DFT results

Compound, System, Method, Remark, Stable defect charge state q from VBM to CBM of Si [e]
a regular Si-Si bond near the interface of SiO2 on Si(001) (model 2), 1.9 Å into the Si from interface 1, HISS, one site in one model; shallow levels aren't counted, 0.00